Calculated properties

compound  symmetry  system  theory  remark  result
4H-SiC  No. 186  As dopant on a Si site paired with the H interstitial, Si site with quasi-cubic stacking, spin magnetic moments of 0 μB in the +2 charge state and 1 μB in the +1 charge state, with the +2 state in a metastable atomic configuration  DFT-r2SCAN  one charge is never the lowest (negative U); the pair isn't bound at some charges; the carrier changes its orbital on the way; one vibration describes it poorly; such barriers missed their lab check, and real ones can be far lower  classical barrier to hole trapping by the defect in charge state +1, from configuration-coordinate curves 0.00 eV
ordered Hf0.5Zr0.5O2  No. 7  N interstitial, spin state with total moment 0 μB for defect charge -1 and 1 μB for defect charge -2  DFT-HSE06  one charge is never the lowest (negative U); the carrier changes its orbital on the way; the host also self-traps holes; such barriers missed their lab check, and real ones can be far lower  classical barrier to hole trapping by the defect in charge state -2, from configuration-coordinate curves 0.28 eV
cassiterite (SnO2)  -  P dopant on an O site, spin state with total moment 1 μB for defect charge +4 and 0 μB for defect charge +3  DD-r²SCAN  it has rearranged away from the named sites; one charge is never the lowest (negative U); the same atoms are lower as another defect; an unsure charge correction; from an extrapolated curve; such barriers missed their lab check, and real ones can be far lower  height of the crossing point above the initial-state minimum in the configuration coordinate diagram, electron capture at q = +4 0.04 eV; non-radiative electron-capture barrier by Marcus theory, starting from charge state +4 0.01 eV; E_b (Marcus), hole capture, q = +3 2.43 eV
InP  -  Ge dopant on a P site, spin state with total moment 1 μB for defect charge 0 and 0 μB for defect charge -1  DD-r²SCAN  such barriers missed their lab check, and real ones can be far lower  height of the crossing point above the initial-state minimum in the configuration coordinate diagram, electron capture at q = 0 0.65 eV
rutile TiO2  -  Ti vacancy, spin state with total moment 2 μB for defect charge 0 and 1 μB for defect charge -1  DFT-HSE06  one charge is never the lowest (negative U); one vibration describes it poorly; depends on the cell's size; from an extrapolated curve; such barriers missed their lab check, and real ones can be far lower  height of the crossing point above the initial-state minimum in the configuration coordinate diagram, electron capture at q = 0 0.03 eV; non-radiative electron-capture barrier by Marcus theory, starting from charge state 0 0.02 eV
monoclinic HfO2  No. 14  Si dopant on a Hf site paired with the H interstitial, spin state with total moment 1 μB for defect charge 0 and 0 μB for defect charge -1  DFT-HSE06  one charge is never the lowest (negative U); one vibration describes it poorly; the host also self-traps holes; from an extrapolated curve; such barriers missed their lab check, and real ones can be far lower  classical barrier to hole trapping by the defect in charge state -1, from configuration-coordinate curves 0.02 eV
ZnTe  F-43m  Sb on Zn's site, net spin 1 μB at charge 0 and 0 μB at charge -1  DFT-r2SCAN  one vibration describes it poorly; such barriers missed their lab check, and real ones can be far lower  height of the crossing point above the initial-state minimum in the configuration coordinate diagram, electron capture at q = 0 0.02 eV; non-radiative electron-capture barrier by Marcus theory, starting from charge state 0 0.01 eV; classical barrier to hole trapping by the defect in charge state -1, from configuration-coordinate curves 2.03 eV; E_b (Marcus), hole capture, q = -1 0.26 eV
corundum (Al2O3)  -  Mo dopant on an Al site, total magnetic moment 0 μB for q = -3 and 1 μB for q = -4, metastable configuration at q = -3  DD-r²SCAN  a lower electronic state was found; an unsure charge correction; such barriers missed their lab check, and real ones can be far lower  height of the crossing point above the initial-state minimum in the configuration coordinate diagram, electron capture at q = -3 0.56 eV; non-radiative electron-capture barrier by Marcus theory, starting from charge state -3 0.56 eV
monoclinic Ga2O3  -  Ti dopant on a Ga site paired with an O vacancy, mean bond lengths 2.00 Å to the 6 O neighbours of the Ga site and 1.87 Å to the 3 Ga neighbours of the O site, net magnetization 0 μB at charge +1 and 1 μB at charge 0  DD-r²SCAN  the pair isn't bound at some charges; the host also self-traps holes; such barriers missed their lab check, and real ones can be far lower  classical barrier to hole trapping by the defect in charge state 0, from configuration-coordinate curves 2.21 eV; E_b (Marcus), hole capture, q = 0 1.44 eV
diamond (C)  -  Se substitutional, total magnetic moment 1 μB for q = -1 and 0 μB for q = -2, metastable configuration at q = -1  DFT-r2SCAN  such barriers missed their lab check, and real ones can be far lower  height of the crossing point above the initial-state minimum in the configuration coordinate diagram, electron capture at q = -1 0.19 eV; non-radiative electron-capture barrier by Marcus theory, starting from charge state -1 0.14 eV
hexagonal La2O3  P-3m1  vanadium (V, which isn't a vacancy) on La's site, net spin 3 μB at charge -1 and 4 μB at charge -2, in a metastable form at charge -1  DFT-HSE06  it has rearranged away from the named sites; such barriers missed their lab check, and real ones can be far lower  height of the crossing point above the initial-state minimum in the configuration coordinate diagram, electron capture at q = -1 0.07 eV; non-radiative electron-capture barrier by Marcus theory, starting from charge state -1 0.07 eV
GaAs  -  Be dopant on a Ga site paired with an As vacancy, spin state with total moment 0 μB for defect charge +2 and 1 μB for defect charge +1  DFT-HSE06  one charge is never the lowest (negative U); from an extrapolated curve; such barriers missed their lab check, and real ones can be far lower  classical barrier to hole trapping by the defect in charge state +1, from configuration-coordinate curves 0.00 eV